First-principles data

With r2SCAN+rVV10, we obtain for BiN2F3 (space group P21/m) a Bi-site Vzz of -36.3 ×10²¹ V/m², a Bi quadrupolar asymmetry parameter ηQ of 0.37, a magnitude of CQ(Bi) of 370 MHz and a maximum bismuth nuclear quadrupole resonance (NQR) frequency of 61.0 MHz.